DFT results

Formula & Space group & Functional & Density [g/cm3] & Decomposition energy (negative if stable) [meV per atom] & E$_{coh}$ [eV per atom] \\
\hline
InSnF$_7$ & #4 & r2SCAN+rVV10 & 5.16 & 9 & 4.14 \\